Computed values

RbHf2Br9 (space group P2/c) / HSE06 hybrid DFT / theoretical smallest direct band-gap energy Eg,dir 4.22 eV / theoretical band gap with SOC 3.98 eV / theoretical Eg^dir (with SOC) 4.06 eV
rhombohedral Na3 Np3 S8 Zr1 (space group R-3m) / HSE06 hybrid DFT / theoretical smallest direct band-gap energy Eg,dir 1.02 eV
RbLaMnS3 (space group Cmcm) / HSE06 hybrid DFT / theoretical smallest direct band-gap energy Eg,dir 3.09 eV
MgAs2S4 (space group C2/m) / HSE06 hybrid DFT / theoretical smallest direct band-gap energy Eg,dir 1.08 eV / theoretical band gap with SOC 1.07 eV
GdLu(PO4)2 (space group I-4m2) / HSE06 hybrid DFT / theoretical smallest direct band-gap energy Eg,dir 7.87 eV
hexagonal Cl3 Ni1 Tl1 (space group P63/mmc) / HSE06 hybrid DFT / theoretical smallest direct band-gap energy Eg,dir 4.29 eV / theoretical band gap with SOC 4.17 eV
orthorhombic P5 Rb1 (space group Pmc21) / r2SCAN+rVV10 / theoretical smallest direct band-gap energy Eg,dir 1.56 eV
trigonal Mo2 Se2 Te4 W1 (space group P3m1) / HSE06 hybrid DFT / theoretical smallest direct band-gap energy Eg,dir 0.46 eV / theoretical band gap with SOC 0.13 eV / theoretical Eg^dir (with SOC) 0.13 eV
orthorhombic Cs2 Te3 Ti1 (space group Cmcm) / HSE06 hybrid DFT / theoretical smallest direct band-gap energy Eg,dir 1.16 eV / theoretical band gap with SOC 1.11 eV / theoretical Eg^dir (with SOC) 1.11 eV
monoclinic Hf2 O7 Sc2 (space group C2/m) / r2SCAN meta-GGA / theoretical smallest direct band-gap energy Eg,dir 5.12 eV / theoretical band gap with SOC 5.00 eV
InAsSe3 (space group C2/m) / GW (G0W0 from r2SCAN) / theoretical smallest direct band-gap energy Eg,dir 1.20 eV / quasiparticle weight at the valence band maximum 0.75 / quasi-particle pole strength at the conduction band bottom 0.77 / theoretical band gap with SOC 1.19 eV / theoretical Eg^dir (with SOC) 1.19 eV
triclinic C4 K3 N4 O2 Re1 (space group P-1) / HSE06 hybrid DFT / theoretical smallest direct band-gap energy Eg,dir 3.93 eV / theoretical band gap with SOC 3.88 eV / theoretical Eg^dir (with SOC) 3.88 eV
orthorhombic Ba4 Bi1 O1 Sb1 (space group Cmcm) / HSE06 hybrid DFT / theoretical smallest direct band-gap energy Eg,dir 1.10 eV / theoretical band gap with SOC 0.66 eV / theoretical Eg^dir (with SOC) 0.66 eV
orthorhombic Ba1 Fe3 O12 P3 (space group Imma) / HSE06 hybrid DFT / theoretical smallest direct band-gap energy Eg,dir 2.58 eV
monoclinic Gd1 O6 Ru1 Sr2 (space group C2/m) / HSE06 hybrid DFT / theoretical smallest direct band-gap energy Eg,dir 2.48 eV
monoclinic As2 Cl3 P1 Sr6 (space group C2/m) / HSE06 hybrid DFT / theoretical smallest direct band-gap energy Eg,dir 2.16 eV / theoretical band gap with SOC 1.99 eV